{"formula": "AuAlC2N4", "sg": "C2/m, #12", "xc": "PET-OMat-S (machine-learned potential)", "remark": "without LO-TO splitting", "highest Γ-point phonon frequency [1/cm]": 2193}
{"formula": "ordered WSe1.5Te0.5", "sg": "C2/m, #12", "xc": "PET-MAD-S 1.6+D3(BJ) (machine-learned potential)", "remark": "without LO-TO splitting", "highest Γ-point phonon frequency [1/cm]": 296}